Relaxed structures from a DFT study of Ti on W's site in free-standing monolayer WSSe (Janus 2H)

They can include metastable forms and reference structures, such as a clean host or a free molecule. Learned potentials proposed many of the starting structures, and made any amorphous part.

A slab (S36Se36TiW35, charge +2), relaxed in r2SCAN+rVV10:
108
Lattice="19.4011 0 0 -9.7005 16.8018 0 0 0 19" pbc="T T F"
Se 3.233 1.867 7.911
Se 6.468 1.869 7.883
Se 9.698 1.873 7.873
Se 12.94 1.872 7.889
Se 16.185 1.85 7.931
Se -1.619 4.695 7.885
Se 1.624 4.674 7.899
Se 4.852 4.668 7.883
Se 8.087 4.67 7.874
Se 11.317 4.666 7.878
Se 14.548 4.663 7.886
Se -3.237 7.47 7.872
Se 0.001 7.477 7.868
Se 3.239 7.473 7.866
Se 6.471 7.463 7.873
Se 9.7 7.469 7.878
Se 12.933 7.467 7.871
Se -4.85 10.264 7.872
Se -1.614 10.27 7.859
Se 1.616 10.266 7.861
Se 4.848 10.261 7.873
Se 8.091 10.27 7.889
Se 11.312 10.268 7.886
Se 6.444 13.047 7.883
Se -6.444 13.052 7.885
Se -3.225 13.065 7.868
Se -0.002 13.069 7.861
Se 3.227 13.064 7.874
Se 9.695 13.093 7.931
Se -4.841 15.872 7.899
Se -1.61 15.871 7.866
Se 1.609 15.87 7.873
Se 4.821 15.859 7.883
Se -0.007 1.882 7.953
Se -8.075 15.855 7.953
Se 8.064 15.857 7.978
W 3.258 0.006 9.618
W 9.699 0.003 9.572
W 12.914 0.003 9.584
W 1.634 2.819 9.618
W 4.857 2.805 9.592
W 8.085 2.806 9.577
W 11.312 2.797 9.579
W 14.561 2.801 9.598
W -1.617 2.877 9.62
W 0.002 5.628 9.583
W 3.243 5.625 9.58
W 6.473 5.599 9.577
W 9.702 5.602 9.576
W 12.931 5.608 9.578
W 16.155 5.61 9.581
W -4.851 8.401 9.571
W -1.617 8.413 9.567
W 1.62 8.405 9.567
W 4.852 8.399 9.572
W 8.078 8.398 9.579
W 11.322 8.395 9.578
W -3.223 11.195 9.567
W 0.002 11.203 9.561
W 3.223 11.194 9.569
W 6.459 11.183 9.584
W 9.705 11.211 9.598
W 12.936 11.186 9.581
W -8.017 13.963 9.62
W -4.827 13.99 9.583
W -1.612 14.002 9.567
W 1.605 13.996 9.569
W 4.837 13.994 9.584
W 8.008 13.95 9.627
W -3.207 16.798 9.58
W 6.385 16.762 9.627
Ti 0.04 0.022 9.69
S -0.011 1.941 11.124
S 3.259 1.882 11.141
S 6.482 1.864 11.112
S 9.696 1.869 11.109
S 12.923 1.872 11.116
S 16.167 1.861 11.127
S -1.621 4.735 11.128
S 1.63 4.71 11.115
S 4.856 4.683 11.113
S 8.09 4.671 11.111
S 11.315 4.667 11.109
S 14.541 4.681 11.117
S -3.234 7.482 11.104
S 0 7.496 11.106
S 3.236 7.486 11.11
S 6.466 7.463 11.109
S 9.699 7.467 11.108
S 12.939 7.47 11.111
S -4.838 10.261 11.104
S -1.608 10.273 11.1
S 1.61 10.267 11.1
S 4.833 10.257 11.107
S 8.083 10.256 11.116
S 11.324 10.253 11.117
S -6.411 13.03 11.128
S 6.41 13.02 11.138
S -3.21 13.054 11.106
S -0.004 13.064 11.1
S 3.213 13.056 11.105
S 9.696 13.073 11.127
S -8.026 15.822 11.124
S 4.78 15.843 11.138
S 8.034 15.84 11.109
S -4.807 15.86 11.115
S -1.6 15.862 11.11
S 1.598 15.859 11.107

A slab (S36Se36TiW35, charge +2, net moment 2 μB), relaxed in r2SCAN+rVV10:
108
Lattice="19.4011 0 0 -9.7005 16.8018 0 0 0 19" pbc="T T F"
Se 3.221 1.859 7.926
Se 6.466 1.87 7.887
Se 9.7 1.869 7.874
Se 12.938 1.871 7.892
Se 16.188 1.853 7.936
Se -1.622 4.693 7.889
Se 1.624 4.686 7.89
Se 4.851 4.663 7.888
Se 8.084 4.668 7.88
Se 11.318 4.665 7.883
Se 14.548 4.659 7.892
Se -3.239 7.47 7.877
Se 0 7.474 7.876
Se 3.238 7.471 7.874
Se 6.471 7.464 7.876
Se 9.699 7.465 7.88
Se 12.93 7.465 7.874
Se -4.851 10.26 7.873
Se -1.617 10.268 7.863
Se 1.617 10.267 7.864
Se 4.848 10.26 7.875
Se 8.087 10.267 7.889
Se 11.312 10.265 7.888
Se -6.454 13.053 7.887
Se -3.228 13.063 7.873
Se -0.001 13.066 7.863
Se 3.227 13.063 7.877
Se 6.453 13.05 7.891
Se 9.7 13.08 7.926
Se -4.832 15.862 7.887
Se -1.612 15.87 7.872
Se 1.611 15.869 7.877
Se 4.824 15.858 7.89
Se -0.002 1.883 7.967
Se -8.069 15.858 7.956
Se 8.068 15.86 7.968
W 6.481 -0.001 9.583
W 9.699 0.002 9.575
W 12.917 0.004 9.587
W 4.852 2.799 9.597
W 8.09 2.801 9.58
W 11.309 2.796 9.583
W 14.559 2.794 9.603
W -1.621 2.88 9.629
W 1.621 2.861 9.624
W 0.003 5.617 9.588
W 3.244 5.617 9.586
W 6.468 5.603 9.581
W 9.701 5.599 9.58
W 12.932 5.607 9.583
W 16.154 5.611 9.587
W -1.618 8.413 9.572
W 1.618 8.409 9.572
W 4.853 8.398 9.576
W 8.081 8.397 9.582
W 11.318 8.393 9.581
W 14.547 8.399 9.575
W -6.46 11.187 9.583
W -3.229 11.193 9.569
W 0 11.2 9.564
W 3.226 11.195 9.572
W 6.457 11.183 9.587
W 9.702 11.198 9.599
W -8.036 13.956 9.622
W -4.835 13.991 9.584
W -1.608 13.999 9.569
W 1.604 13.995 9.572
W 4.837 13.988 9.589
W 8.032 13.965 9.625
W -6.405 16.781 9.621
W 6.394 16.763 9.629
Ti -9.678 16.787 9.692
S -0.003 1.93 11.125
S 3.243 1.868 11.133
S 6.482 1.867 11.117
S 9.698 1.864 11.115
S 12.92 1.869 11.121
S 16.17 1.864 11.132
S -1.626 4.734 11.137
S 1.629 4.724 11.135
S 4.858 4.677 11.119
S 8.086 4.668 11.112
S 11.315 4.667 11.112
S 14.54 4.676 11.121
S -3.235 7.484 11.109
S 0 7.492 11.108
S 3.235 7.484 11.111
S 6.467 7.466 11.114
S 9.699 7.463 11.112
S 12.934 7.469 11.115
S -4.839 10.258 11.109
S -1.613 10.272 11.103
S 1.611 10.27 11.104
S 4.835 10.256 11.111
S 8.078 10.255 11.12
S 11.323 10.253 11.118
S -6.422 13.031 11.132
S 6.423 13.027 11.136
S -3.214 13.055 11.105
S -0.003 13.06 11.103
S 3.211 13.054 11.109
S 9.703 13.058 11.134
S -8.023 15.832 11.131
S -4.796 15.846 11.131
S 4.787 15.841 11.137
S 8.026 15.838 11.126
S -1.604 15.861 11.109
S 1.6 15.86 11.109

A slab (S36Se36TiW35), relaxed in r2SCAN+rVV10:
108
Lattice="19.4011 0 0 -9.7005 16.8018 0 0 0 19" pbc="T T F"
Se 3.218 1.857 7.922
Se 6.463 1.868 7.887
Se 9.701 1.868 7.878
Se 12.938 1.868 7.886
Se 16.182 1.858 7.919
Se -1.62 4.687 7.887
Se 1.621 4.689 7.886
Se 4.85 4.662 7.889
Se 8.084 4.666 7.882
Se 11.318 4.666 7.881
Se 14.552 4.662 7.888
Se -3.237 7.471 7.876
Se 0 7.475 7.877
Se 3.238 7.471 7.877
Se 6.47 7.465 7.879
Se 9.701 7.465 7.88
Se 12.932 7.465 7.879
Se -4.849 10.263 7.874
Se -1.616 10.267 7.87
Se 1.617 10.267 7.87
Se 4.85 10.263 7.874
Se 8.086 10.266 7.886
Se 11.316 10.266 7.886
Se -6.461 13.058 7.891
Se -3.228 13.062 7.874
Se 0.001 13.066 7.869
Se 3.229 13.062 7.874
Se 6.462 13.058 7.892
Se 9.701 13.072 7.904
Se -8.067 15.86 7.938
Se -4.829 15.858 7.885
Se -1.611 15.868 7.875
Se 1.613 15.867 7.875
Se 4.832 15.859 7.887
Se 8.07 15.86 7.936
Se 0.001 1.885 7.953
W 9.701 -0.001 9.575
W 4.85 2.797 9.594
W 8.086 2.798 9.58
W 11.316 2.799 9.58
W 14.552 2.797 9.593
W -1.625 2.86 9.614
W 1.622 2.865 9.615
W -3.24 5.616 9.583
W 0.001 5.621 9.585
W 3.241 5.615 9.584
W 6.468 5.601 9.581
W 9.701 5.599 9.579
W 12.934 5.601 9.58
W -4.85 8.401 9.575
W -1.618 8.408 9.573
W 1.618 8.408 9.573
W 4.851 8.402 9.576
W 8.085 8.397 9.58
W 11.317 8.397 9.579
W -6.455 11.186 9.581
W -3.229 11.195 9.572
W 0 11.2 9.568
W 3.23 11.196 9.572
W 6.456 11.186 9.582
W 9.701 11.199 9.59
W -4.832 13.989 9.583
W -1.61 13.996 9.571
W 1.611 13.996 9.572
W 4.833 13.989 9.583
W 8.069 13.972 9.607
W 11.334 13.969 9.607
W -6.412 16.77 9.611
W -3.218 16.8 9.582
W 3.218 16.8 9.581
W 6.419 16.775 9.61
Ti 9.7 16.774 9.661
S 0.001 1.92 11.107
S 3.233 1.864 11.121
S 6.477 1.865 11.115
S 9.701 1.864 11.109
S 12.925 1.865 11.114
S 16.166 1.866 11.123
S -1.625 4.72 11.128
S 1.625 4.722 11.13
S 4.855 4.673 11.115
S 8.086 4.666 11.109
S 11.316 4.667 11.109
S 14.547 4.673 11.114
S -3.235 7.482 11.109
S 0 7.489 11.108
S 3.235 7.482 11.109
S 6.467 7.467 11.109
S 9.701 7.464 11.11
S 12.935 7.467 11.108
S -4.839 10.26 11.109
S -1.613 10.27 11.103
S 1.614 10.27 11.103
S 4.84 10.261 11.11
S 8.079 10.259 11.112
S 11.323 10.259 11.111
S -6.438 13.039 11.118
S 6.44 13.04 11.118
S -3.216 13.055 11.107
S 0 13.062 11.102
S 3.217 13.056 11.108
S 9.702 13.052 11.131
S -8.028 15.839 11.114
S -4.8 15.845 11.125
S 4.804 15.847 11.123
S 8.029 15.839 11.115
S -1.604 15.86 11.107
S 1.606 15.86 11.107

A slab (S36Se36TiW35, net moment 2 μB), relaxed in r2SCAN+rVV10:
108
Lattice="19.4011 0 0 -9.7005 16.8018 0 0 0 19" pbc="T T F"
Se 0.001 1.885 7.941
Se 3.218 1.859 7.918
Se 6.464 1.867 7.884
Se 9.7 1.867 7.877
Se 12.936 1.867 7.882
Se 16.183 1.861 7.915
Se -1.619 4.688 7.878
Se 1.621 4.689 7.878
Se 4.85 4.662 7.887
Se 8.083 4.666 7.881
Se 11.318 4.666 7.88
Se 14.551 4.662 7.886
Se -3.237 7.471 7.875
Se 0 7.474 7.877
Se 3.238 7.471 7.876
Se 6.469 7.465 7.878
Se 9.701 7.465 7.878
Se 12.932 7.465 7.877
Se -4.849 10.264 7.872
Se -1.617 10.268 7.87
Se 1.617 10.268 7.87
Se 4.85 10.264 7.872
Se 8.085 10.265 7.881
Se 11.317 10.265 7.882
Se -6.465 13.062 7.889
Se -3.23 13.063 7.874
Se 0 13.066 7.869
Se 3.23 13.063 7.873
Se 6.466 13.061 7.888
Se 9.702 13.068 7.891
Se -8.07 15.865 7.92
Se -4.83 15.859 7.878
Se -1.613 15.867 7.876
Se 1.613 15.867 7.875
Se 4.832 15.859 7.878
Se 8.072 15.865 7.918
W 6.478 -0.001 9.58
W 9.701 -0.001 9.574
W 12.923 -0.001 9.578
W 4.853 2.797 9.59
W 8.086 2.798 9.579
W 11.316 2.798 9.578
W 14.549 2.797 9.588
W -1.625 2.868 9.607
W 1.622 2.871 9.607
W -3.237 5.613 9.58
W 0.001 5.614 9.581
W 3.237 5.612 9.581
W 6.467 5.602 9.579
W 9.701 5.599 9.577
W 12.934 5.602 9.578
W -4.851 8.402 9.574
W -1.619 8.408 9.572
W 1.619 8.408 9.573
W 4.852 8.402 9.575
W 8.085 8.397 9.577
W 11.317 8.397 9.577
W -6.456 11.189 9.578
W -3.231 11.197 9.571
W 0 11.2 9.568
W 3.231 11.197 9.571
W 6.457 11.189 9.578
W 9.7 11.198 9.583
W -4.835 13.994 9.579
W -1.611 13.996 9.571
W 1.612 13.996 9.571
W 4.835 13.993 9.578
W 8.083 13.978 9.596
W 11.319 13.975 9.597
W -6.417 16.764 9.602
W 6.422 16.767 9.6
Ti 9.702 16.771 9.641
S 0 1.911 11.109
S 3.229 1.863 11.112
S 6.475 1.865 11.114
S 9.701 1.864 11.108
S 12.926 1.864 11.113
S 16.171 1.865 11.112
S -1.623 4.716 11.129
S 1.623 4.718 11.131
S 4.854 4.671 11.113
S 8.085 4.667 11.107
S 11.317 4.667 11.107
S 14.547 4.671 11.111
S -3.235 7.48 11.107
S 0 7.485 11.105
S 3.236 7.48 11.107
S 6.468 7.468 11.107
S 9.701 7.464 11.108
S 12.934 7.468 11.107
S -4.842 10.262 11.108
S -1.614 10.27 11.102
S 1.615 10.271 11.102
S 4.843 10.263 11.108
S 8.079 10.26 11.108
S 11.322 10.26 11.107
S -6.448 13.047 11.112
S 6.449 13.048 11.111
S -3.221 13.058 11.106
S 0.001 13.062 11.103
S 3.221 13.058 11.105
S 9.701 13.05 11.127
S -8.034 15.845 11.118
S -4.807 15.847 11.124
S 4.81 15.848 11.121
S 8.035 15.845 11.116
S -1.607 15.861 11.105
S 1.608 15.861 11.104

A slab (S36Se36TiW35, charge +1, net moment 1 μB), relaxed in r2SCAN+rVV10:
108
Lattice="19.4011 0 0 -9.7005 16.8018 0 0 0 19" pbc="T T F"
Se 0.003 1.882 7.941
Se 3.225 1.856 7.917
Se 6.466 1.87 7.887
Se 9.7 1.87 7.874
Se 12.934 1.87 7.879
Se 16.181 1.86 7.909
Se -1.621 4.686 7.881
Se 1.622 4.687 7.882
Se 4.852 4.664 7.885
Se 8.084 4.667 7.879
Se 11.315 4.668 7.877
Se 14.549 4.666 7.881
Se -3.237 7.473 7.874
Se 0 7.475 7.876
Se 3.236 7.47 7.876
Se 6.468 7.465 7.876
Se 9.7 7.466 7.878
Se 12.931 7.466 7.874
Se -4.847 10.262 7.875
Se -1.615 10.267 7.872
Se 1.615 10.267 7.871
Se 4.848 10.26 7.873
Se 8.086 10.265 7.881
Se 11.314 10.266 7.883
Se -6.448 13.052 7.878
Se -3.226 13.064 7.878
Se 0 13.066 7.871
Se 3.225 13.062 7.872
Se 6.452 13.051 7.875
Se 9.704 13.08 7.911
Se -8.062 15.857 7.942
Se -4.826 15.861 7.88
Se -1.61 15.869 7.875
Se 1.609 15.869 7.871
Se 4.831 15.862 7.877
Se 8.075 15.859 7.938
W 6.483 -0.001 9.582
W 9.701 0.002 9.574
W 12.918 0 9.574
W 4.85 2.801 9.593
W 8.089 2.8 9.579
W 11.315 2.801 9.575
W 14.552 2.799 9.585
W -1.624 2.855 9.608
W 1.62 2.859 9.609
W -3.243 5.614 9.578
W 0.001 5.616 9.581
W 3.242 5.611 9.582
W 6.468 5.603 9.58
W 9.7 5.601 9.577
W 12.932 5.603 9.576
W -1.618 8.406 9.574
W 1.618 8.407 9.574
W 4.851 8.399 9.575
W 8.082 8.398 9.577
W 11.319 8.396 9.577
W 14.548 8.4 9.574
W -6.459 11.188 9.579
W -3.228 11.194 9.574
W 0 11.201 9.572
W 3.228 11.195 9.572
W 6.461 11.187 9.577
W 9.698 11.2 9.587
W -8.03 13.956 9.607
W -4.838 13.994 9.582
W -1.608 13.999 9.575
W 1.611 13.999 9.571
W 4.837 13.991 9.575
W 8.033 13.967 9.603
W -6.401 16.776 9.612
W 6.415 16.779 9.604
Ti -9.693 16.796 9.661
S 0 1.924 11.111
S 3.237 1.863 11.121
S 6.478 1.869 11.114
S 9.703 1.867 11.109
S 12.925 1.867 11.108
S 16.163 1.866 11.117
S -1.626 4.715 11.121
S 1.623 4.716 11.126
S 4.857 4.675 11.115
S 8.087 4.668 11.109
S 11.315 4.668 11.106
S 14.545 4.674 11.11
S -3.237 7.479 11.107
S 0 7.485 11.108
S 3.235 7.478 11.108
S 6.467 7.468 11.109
S 9.701 7.466 11.107
S 12.933 7.466 11.108
S -4.841 10.259 11.108
S -1.613 10.268 11.106
S 1.614 10.27 11.106
S 4.842 10.261 11.106
S 8.079 10.258 11.111
S 11.319 10.258 11.11
S -6.426 13.033 11.127
S 6.427 13.036 11.121
S -3.218 13.059 11.107
S 0.003 13.065 11.105
S 3.22 13.059 11.104
S 9.703 13.066 11.116
S -8.03 15.835 11.113
S -4.798 15.848 11.129
S 8.034 15.836 11.107
S -1.602 15.864 11.109
S 1.607 15.864 11.105
S 4.804 15.85 11.116

A slab (S36Se36TiW35, charge +1, net moment 3 μB), relaxed in r2SCAN+rVV10:
108
Lattice="19.4011 0 0 -9.7005 16.8018 0 0 0 19" pbc="T T F"
Se 0.001 1.88 7.946
Se 3.221 1.859 7.923
Se 6.465 1.869 7.885
Se 9.701 1.87 7.875
Se 12.937 1.869 7.886
Se 16.181 1.858 7.924
Se -1.621 4.683 7.883
Se 1.621 4.684 7.883
Se 4.852 4.663 7.885
Se 8.084 4.667 7.879
Se 11.317 4.667 7.879
Se 14.55 4.663 7.886
Se -3.237 7.469 7.874
Se 0 7.471 7.876
Se 3.237 7.469 7.874
Se 6.47 7.465 7.874
Se 9.701 7.467 7.879
Se 12.931 7.465 7.874
Se -4.85 10.263 7.874
Se -1.616 10.267 7.865
Se 1.617 10.267 7.866
Se 4.85 10.263 7.875
Se 8.088 10.268 7.886
Se 11.313 10.269 7.886
Se -6.453 13.055 7.883
Se -3.229 13.066 7.876
Se 0 13.067 7.866
Se 3.23 13.066 7.876
Se 6.454 13.056 7.884
Se 9.701 13.084 7.923
Se -8.071 15.861 7.946
Se -4.832 15.863 7.883
Se -1.612 15.87 7.874
Se 1.613 15.87 7.875
Se 4.834 15.863 7.884
Se 8.072 15.861 7.948
W 6.479 0 9.582
W 9.701 0.002 9.574
W 12.922 0 9.583
W 4.853 2.801 9.594
W 8.088 2.8 9.578
W 11.313 2.799 9.579
W 14.549 2.801 9.595
W -1.622 2.862 9.616
W 1.623 2.863 9.616
W -3.24 5.61 9.583
W 0 5.611 9.583
W 3.239 5.61 9.582
W 6.468 5.604 9.578
W 9.701 5.6 9.576
W 12.933 5.604 9.579
W -1.618 8.408 9.57
W 1.618 8.408 9.57
W 4.852 8.399 9.573
W 8.081 8.398 9.578
W 11.32 8.398 9.578
W 14.549 8.399 9.573
W -6.461 11.191 9.582
W -3.227 11.195 9.57
W 0 11.2 9.565
W 3.228 11.195 9.571
W 6.461 11.19 9.582
W 9.7 11.199 9.594
W -8.031 13.965 9.616
W -4.84 13.995 9.583
W -1.608 13.999 9.571
W 1.609 13.999 9.571
W 4.841 13.995 9.584
W 8.032 13.965 9.617
W -6.409 16.774 9.616
W 6.41 16.775 9.617
Ti 0.001 -0.001 9.666
S 0 1.921 11.133
S 3.237 1.869 11.125
S 6.479 1.868 11.116
S 9.7 1.866 11.11
S 12.922 1.868 11.116
S 16.165 1.868 11.126
S -1.624 4.716 11.133
S 1.624 4.716 11.133
S 4.857 4.676 11.115
S 8.086 4.668 11.108
S 11.315 4.668 11.108
S 14.544 4.676 11.116
S -3.235 7.48 11.107
S 0 7.485 11.105
S 3.235 7.479 11.106
S 6.467 7.467 11.109
S 9.701 7.465 11.108
S 12.935 7.468 11.11
S -4.84 10.26 11.106
S -1.612 10.27 11.102
S 1.613 10.269 11.102
S 4.84 10.259 11.107
S 8.079 10.256 11.116
S 11.322 10.257 11.116
S -6.427 13.036 11.133
S 6.427 13.036 11.134
S -3.217 13.058 11.105
S 0 13.062 11.102
S 3.218 13.058 11.105
S 9.701 13.064 11.126
S -8.034 15.839 11.134
S -4.802 15.849 11.133
S 4.803 15.85 11.135
S 8.037 15.84 11.134
S -1.605 15.863 11.107
S 1.605 15.863 11.107

A slab (S36Se36TiW35, charge +1, net moment 3 μB), relaxed in HSE06:
108
Lattice="19.3317 0 0 -9.6658 16.7417 0 0 0 19" pbc="T T F"
Se 0.001 1.876 7.948
Se 3.212 1.854 7.926
Se 6.444 1.863 7.888
Se 9.667 1.863 7.879
Se 12.889 1.863 7.889
Se 16.121 1.854 7.927
Se 4.836 4.648 7.888
Se 14.497 4.647 7.889
Se -1.615 4.671 7.881
Se 1.616 4.672 7.881
Se 8.056 4.65 7.883
Se 11.277 4.65 7.883
Se -3.226 7.444 7.878
Se 0 7.447 7.879
Se 3.227 7.444 7.878
Se 6.447 7.439 7.879
Se 9.666 7.44 7.883
Se 12.885 7.439 7.879
Se -4.832 10.225 7.878
Se -1.61 10.231 7.87
Se 1.611 10.231 7.87
Se 4.833 10.225 7.878
Se 8.058 10.23 7.888
Se 11.274 10.23 7.888
Se -6.427 13.007 7.881
Se -3.216 13.018 7.879
Se 0 13.021 7.87
Se 3.217 13.018 7.879
Se 6.427 13.007 7.881
Se 9.666 13.033 7.927
Se -8.04 15.803 7.948
Se -4.812 15.804 7.881
Se -1.605 15.814 7.878
Se 1.607 15.814 7.879
Se 4.813 15.804 7.881
Se 8.041 15.803 7.949
W 6.456 -0.001 9.58
W 9.666 0.003 9.574
W 12.877 -0.001 9.581
W 4.839 2.793 9.591
W 8.059 2.789 9.578
W 11.274 2.789 9.578
W 14.494 2.793 9.592
W -1.617 2.863 9.612
W 1.618 2.863 9.611
W -3.226 5.59 9.58
W 0.001 5.592 9.58
W 3.228 5.59 9.58
W 6.446 5.584 9.578
W 9.666 5.58 9.577
W 12.887 5.584 9.578
W -1.613 8.378 9.57
W 1.613 8.378 9.57
W 4.836 8.369 9.574
W 8.053 8.368 9.578
W 11.28 8.368 9.578
W 14.497 8.369 9.574
W -6.437 11.151 9.58
W -3.216 11.155 9.57
W 0 11.161 9.566
W 3.217 11.155 9.57
W 6.438 11.151 9.58
W 9.666 11.154 9.591
W -7.995 13.909 9.611
W -4.822 13.945 9.581
W -1.603 13.949 9.57
W 1.604 13.949 9.57
W 4.823 13.945 9.58
W 7.995 13.909 9.612
W -6.377 16.711 9.611
W 6.378 16.71 9.612
Ti 0.001 -0.001 9.661
S 0.001 1.915 11.123
S 3.225 1.862 11.114
S 6.456 1.861 11.111
S 9.666 1.859 11.106
S 12.877 1.861 11.112
S 16.108 1.861 11.115
S -1.617 4.703 11.13
S 1.618 4.703 11.129
S 4.84 4.659 11.111
S 8.058 4.651 11.104
S 11.275 4.651 11.104
S 14.493 4.66 11.111
S 6.444 7.44 11.106
S 9.666 7.438 11.104
S 12.889 7.441 11.106
S -3.223 7.453 11.102
S 0.001 7.458 11.1
S 3.224 7.453 11.102
S -4.823 10.223 11.102
S -1.606 10.233 11.098
S 1.607 10.233 11.098
S 4.824 10.223 11.102
S 8.05 10.22 11.111
S 11.282 10.22 11.111
S -6.401 12.988 11.13
S -3.206 13.012 11.1
S 0 13.016 11.098
S 3.207 13.012 11.1
S 6.402 12.988 11.13
S 9.666 13.018 11.114
S -8.006 15.784 11.123
S -4.783 15.791 11.129
S -1.599 15.807 11.102
S 1.6 15.806 11.102
S 4.784 15.791 11.13
S 8.008 15.783 11.123

A slab (S36Se36TiW35, charge +1, net moment 1 μB), relaxed in HSE06:
108
Lattice="19.3317 0 0 -9.6658 16.7417 0 0 0 19" pbc="T T F"
Se 3.212 1.851 7.93
Se 6.443 1.864 7.89
Se 9.667 1.864 7.879
Se 12.89 1.862 7.89
Se 16.122 1.853 7.93
Se 4.835 4.648 7.889
Se 14.498 4.647 7.89
Se -1.614 4.671 7.889
Se 1.617 4.672 7.886
Se 8.056 4.65 7.883
Se 11.277 4.65 7.883
Se -3.226 7.444 7.877
Se 0.001 7.448 7.878
Se 3.227 7.444 7.878
Se 6.447 7.438 7.88
Se 9.666 7.439 7.883
Se 12.885 7.438 7.879
Se -4.832 10.224 7.877
Se -1.61 10.23 7.869
Se 1.611 10.231 7.869
Se 4.833 10.225 7.879
Se 8.058 10.23 7.89
Se 11.273 10.23 7.891
Se -6.426 13.005 7.884
Se -3.215 13.017 7.879
Se 0.001 13.02 7.869
Se 3.216 13.017 7.878
Se 6.428 13.005 7.887
Se 9.669 13.034 7.931
Se -4.81 15.804 7.883
Se -1.604 15.814 7.877
Se 1.606 15.813 7.878
Se 4.814 15.804 7.89
Se 0.002 1.876 7.961
Se -8.037 15.801 7.96
Se 8.043 15.802 7.961
W 9.666 0.002 9.573
W 12.872 -0.001 9.582
W 4.837 2.794 9.594
W 8.06 2.79 9.578
W 11.274 2.79 9.579
W 14.497 2.791 9.595
W -1.621 2.857 9.62
W 1.617 2.861 9.617
W -3.229 5.595 9.582
W 0.002 5.598 9.583
W 3.23 5.592 9.582
W 6.446 5.583 9.579
W 9.666 5.58 9.577
W 12.887 5.583 9.579
W -1.612 8.378 9.569
W 1.613 8.379 9.57
W 4.835 8.369 9.574
W 8.054 8.367 9.579
W 11.28 8.366 9.579
W 14.497 8.369 9.573
W -6.435 11.149 9.581
W 6.438 11.148 9.583
W -3.216 11.154 9.569
W 0 11.161 9.564
W 3.216 11.155 9.57
W 9.665 11.155 9.594
W -7.994 13.901 9.617
W -4.82 13.944 9.582
W -1.602 13.949 9.569
W 1.604 13.949 9.57
W 4.819 13.94 9.583
W 7.996 13.911 9.618
W -6.369 16.714 9.617
W -3.207 16.74 9.581
W 6.382 16.717 9.62
Ti -9.658 16.737 9.678
S 0.002 1.921 11.122
S 3.229 1.859 11.12
S 6.457 1.861 11.111
S 9.667 1.859 11.106
S 12.875 1.86 11.112
S 16.104 1.864 11.124
S -1.619 4.708 11.127
S 1.62 4.708 11.13
S 4.841 4.661 11.113
S 8.058 4.651 11.105
S 11.275 4.652 11.105
S 14.492 4.661 11.112
S 6.444 7.44 11.106
S 9.667 7.437 11.105
S 12.889 7.44 11.106
S -3.223 7.456 11.103
S 0.001 7.463 11.101
S 3.224 7.454 11.103
S -4.821 10.222 11.102
S -1.606 10.233 11.097
S 1.606 10.233 11.097
S 4.822 10.222 11.103
S 8.049 10.218 11.113
S 11.282 10.219 11.111
S -6.395 12.983 11.131
S -3.204 13.01 11.099
S 0 13.016 11.097
S 3.203 13.01 11.102
S 6.399 12.984 11.13
S 9.67 13.015 11.121
S -7.998 15.779 11.122
S -4.776 15.788 11.131
S -1.597 15.805 11.102
S 1.597 15.805 11.103
S 4.779 15.79 11.127
S 8.003 15.779 11.123

A slab (S36Se36TiW35, charge +1, net moment 1 μB), relaxed in HSE06:
108
Lattice="19.3317 0 0 -9.6658 16.7417 0 0 0 19" pbc="T T F"
Se 3.211 1.852 7.929
Se 6.442 1.864 7.89
Se 9.667 1.864 7.879
Se 12.89 1.863 7.89
Se 16.121 1.853 7.93
Se 4.835 4.648 7.889
Se 14.497 4.647 7.89
Se -1.615 4.67 7.889
Se 1.616 4.672 7.886
Se 8.056 4.651 7.883
Se 11.276 4.651 7.883
Se -3.226 7.444 7.877
Se 0 7.448 7.878
Se 3.226 7.444 7.878
Se 6.447 7.439 7.88
Se 9.666 7.44 7.883
Se 12.884 7.438 7.879
Se -4.832 10.225 7.877
Se -1.61 10.231 7.869
Se 1.611 10.231 7.87
Se 4.832 10.225 7.878
Se 8.058 10.231 7.889
Se 11.273 10.231 7.89
Se -6.427 13.006 7.883
Se -3.216 13.018 7.878
Se 0.001 13.021 7.869
Se 3.216 13.017 7.878
Se 6.427 13.006 7.886
Se 9.668 13.035 7.93
Se -4.811 15.804 7.883
Se -1.605 15.814 7.877
Se 1.606 15.814 7.877
Se 4.814 15.805 7.889
Se 0.002 1.875 7.96
Se -8.038 15.802 7.96
Se 8.042 15.803 7.96
W 6.458 -0.002 9.58
W 9.666 0.003 9.573
W 12.872 -0.001 9.582
W 4.837 2.794 9.593
W 8.059 2.79 9.578
W 11.274 2.791 9.579
W 14.496 2.792 9.595
W -1.621 2.857 9.619
W 1.616 2.862 9.616
W -3.229 5.595 9.582
W 0.002 5.598 9.583
W 3.23 5.592 9.582
W 6.446 5.583 9.579
W 9.666 5.58 9.577
W 12.886 5.583 9.579
W -1.613 8.378 9.57
W 1.613 8.379 9.57
W 4.835 8.37 9.574
W 8.053 8.368 9.579
W 11.279 8.367 9.578
W 14.496 8.369 9.573
W -6.436 11.15 9.581
W 6.437 11.148 9.582
W -3.216 11.155 9.569
W 0 11.161 9.565
W 3.216 11.156 9.57
W 9.664 11.156 9.594
W -7.994 13.902 9.617
W -4.821 13.944 9.581
W -1.603 13.949 9.569
W 1.604 13.949 9.57
W 4.819 13.941 9.583
W 7.996 13.912 9.617
W -6.37 16.714 9.616
W 6.381 16.717 9.62
Ti -9.659 16.738 9.678
S 0.001 1.921 11.121
S 3.228 1.859 11.119
S 6.456 1.861 11.11
S 9.666 1.86 11.105
S 12.875 1.86 11.112
S 16.103 1.864 11.124
S -1.619 4.708 11.127
S 1.619 4.708 11.13
S 4.84 4.661 11.112
S 8.058 4.651 11.104
S 11.274 4.652 11.105
S 14.492 4.662 11.112
S 6.443 7.441 11.105
S 9.666 7.438 11.104
S 12.888 7.44 11.105
S -3.224 7.455 11.103
S 0 7.463 11.101
S 3.224 7.454 11.103
S -4.821 10.222 11.102
S -1.607 10.233 11.097
S 1.606 10.234 11.098
S 4.822 10.223 11.103
S 8.049 10.219 11.113
S 11.282 10.22 11.111
S -6.396 12.984 11.131
S -3.204 13.011 11.099
S 0 13.016 11.097
S 3.203 13.01 11.102
S 6.399 12.985 11.13
S 9.67 13.017 11.12
S -8 15.78 11.12
S -4.777 15.789 11.13
S -1.598 15.806 11.102
S 1.597 15.806 11.103
S 4.779 15.79 11.128
S 8.003 15.78 11.122
